Calculated properties

GGA-PBEsol predicts that F at the Σ5 (001) twist grain boundary in fcc Ir (1 solute atom per 0.74 nm²) (remark: the same calculation in r2SCAN missed its lab check) has a segregation energy from a substitutional site in bulk Ir (negative if bound) (most stable site) of -1.52 eV.
r²SCAN gives S at the coincidence-lattice interface between Ir(111) and Si-terminated 3C-SiC(111) (substituting on the most open Ir site, one solute atom per 0.77 nm², matched at 4:3 surface cells, rotated by 30°, SiC strained by 1.9% and 1.9%) (remark: not checked against measurements; an idealized interface, with no sites tried inside the SiC) a segregation energy from a substitutional site in bulk Ir (negative if bound) of -1.17 eV.